First-principles data

| Formula | Symmetry | Theory | Spin splitting of the valence band [meV] | Coefficient α of the SOC-induced valence-band spin splitting [eV Å] | CB spin splitting [meV] | Spin-splitting coefficient α_CB [eV Å] |
|---|---|---|---|---|---|---|
| FrSnS3 | P-1, triclinic | r2SCAN with spin–orbit coupling | 0.00 | 0.00 | 0.00 | 0.00 |